Calculated properties

dried amorphous SiO2 substrate with exposed, strained silicon sites and 1.4 × 10¹⁴ free OH groups per cm², N atom (bonded to 2 C and Hf; accepting an H bond from O) of intact adsorbed Hf(NEtMe)4, surface coverage 0.69 nm⁻²; r²SCAN+rVV10 (remark: one small patch, and a learned potential made the glass; the surface is metastable, as it has a lower form; at best metastable, as a reacted form is lower); shortest bond length N-C: 1.47 Å; longest bond length N-C: 1.48 Å; bond length N-Hf: 2.07 Å; hydrogen-bond length from H to its acceptor (accepted from O): 1.92 Å; height above the adsorbate-free surface's top heavy atom: 0.6 Å
diamond cubic Si in Fd-3m, No. 227, complex of Sn on a lattice site and N on a lattice site (Sn_Si–N_Si), charge 0, C3v symmetry, local vibrational mode: the only one, 2-fold degenerate; r2SCAN; share of the mode's kinetic energy (on the defect's N): 0.77; share of the mode's kinetic energy (on a Si 1.87 Å from the defect's N, the higher in share of 2 such): 0.07; share of the mode's kinetic energy (on a Si 1.87 Å from the defect's N, the lower in share of 2 such): 0.07; share of the mode's kinetic energy (on a Si 1.88 Å from the defect's N): 0.07
TiN(100) (clean surface), reaction C5H4N* + H2O → pyridine + OH* at a full inhibitor layer of pyridine (bound by pyridine → C5H4N* + ½ H2; 4.5 per nm²), 10 Pa gas pressure, 1.78 nm² cell; transition-state theory on rev-vdW-DF2//r²SCAN+rVV10 (remark: r2SCAN+rVV10 missed its lab check on layers' densities and losses); Arrhenius activation energy of the reaction from the adsorbed state (250 °C): 0.14 eV; log10 of the rate constant of the reaction from the adsorbed state in s⁻¹ (250 °C): 11.4; log10 of the reverse rate constant in s⁻¹ (250 °C): 3.8; Arrhenius activation energy of desorption of the gaseous product (250 °C): 0.94 eV; log10 of the rate constant of desorption of the gaseous product in s⁻¹ (250 °C): 8.7; log10 of the reaction probability per collision (250 °C): 0.0
gas-phase electron-impact dissociative ionization e + GaOBr → GaBr⁺ + O + 2e; B2GP-PLYP-D3(BJ)//ωB97X-D3(BJ) (remark: not checked against measurements); thermochemical threshold energy at 0 K: 12.73 eV
amorphous Al2O3, reaction Al-O + H2S → Al-SH + H-O of one molecule with one Al-O bond, at one 1.75 Å bond picked as typical, with the attacked Al bonded to 4 O, and the leaving O to 3 Al at angles of 123° and 132° to the bond; rev-vdW-DF2 on r²SCAN+rVV10 geometries (remark: not checked against measurements; a learned potential made the glass; other bonds change too; the search is unsure in glasses with a metal); energy of the molecule beside the bond before it reacts (relative to the free gas and the empty glass): 2.24 eV
CHCHCHCHCHCH* → CHCHCHCHCHC* + H* on Rh(111); optB88-vdW//rev-vdW-DF2 (remark: not checked against measurements); reaction energy (each species adsorbed separately): -0.08 eV
splitting of chemisorbed W(C2H4) into a tungsten adatom and adsorbed C2H4 on W(110); r²SCAN+rVV10//rev-vdW-DF2 (remark: the same calculation in rev-vdW-DF2 missed its lab check); activation barrier from the adsorbed reactant: 0.44 eV
amorphous phase of InGaZnO4 (3 K/ps quench), In atom (bonded to 5 O; 3.88 Å from the defect) at an O vacancy holding one H (charge +1; as H on metal; the missing O was bonded to 1 In, 1 Ga and 2 Zn; nearest metals Zn at 1.7 Å, Zn at 1.8 Å, Ga at 2.1 Å, In at 3.0 Å and Zn at 3.2 Å); r2SCAN (remark: not checked against measurements; a learned potential made the glass; includes a lasting rearrangement of the glass; without the cell's charged background, about 0.2 eV higher per unit of positive charge; with the core hole its sign may differ); initial-state In 1s binding-energy shift (relative to its element's mean in the defect-free film): -0.18 eV; initial-state In 1s binding-energy shift (relative to the same atom without the defect): -0.12 eV
the second intermediate in the aqueous cleavage of the Sn-O bond of Sn(OH)3-OIn(OH)2(H2O) (a cluster model of an oxide of In, Ga, Zn or Sn, such as IGZO or ITO) by HF2⁻, 3 further explicit waters, etchant at 1 mol/L, a path on which the metal first binds the new group; at this point: with the bond whole and a new group other than water on the metal; ωB97M-V/SMD//B3LYP-D4; Sn-O Wiberg bond order (bond to the leaving group): 0.41; intrinsic atomic orbital charge on the central Sn: 2.01 e; intrinsic atomic orbital charge on the leaving O: -0.87 e
hcp Ru, complex of a Ru vacancy and Cu on a lattice site (Va_Ru–Cu_Ru), lowest-energy state along the hop path; RPBE (remark: the same calculation in PBEsol missed its lab check); relaxation volume: -4.7 Å³
S substituting for Si at the Σ9 (221)[1-10] symmetric tilt grain boundary in fluorite CoSi2, substituting on the most compressed Si site, one solute atom per 1.27 nm²; r2SCAN (remark: not checked against measurements); segregation energy from a substitutional site in bulk CoSi2 (negative if bound): -0.34 eV
Cl on O's site in amorphous In-Ga-Zn oxide (In:Ga:Zn = 4:2:3), at an O site originally bonded to In at 2.10 Å, In at 2.11 Å, In at 2.18 Å, Fermi level at the conduction band minimum, against ½Cl2 and ½O2; r2SCAN (remark: a learned potential made the glass; not checked against measurements; one site in one model; may include the glass's own relaxation; in a larger cell the conduction band may take its electrons; includes a lasting rearrangement of the glass); formation energy (charge -1): 3.70 eV